Compound  Symmetry  Functional  Remark  Formation energy [eV per atom]
AlIn2GaAs2Bi2  Pmm2  PBEsol+D3(BJ)  doubtful: it includes the strain energy of another functional's geometry  0.01
Ge₂GaSbTe₅  R3m, no. 160  MACE-MPA-0 (machine-learned potential)  doubtful: it includes the strain energy of another functional's geometry  -0.15
PtPdNiSi₆  Imm2, no. 44  r2SCAN  -  -0.29
TiHfCN  R3m, no. 160  r2SCAN  -  -1.57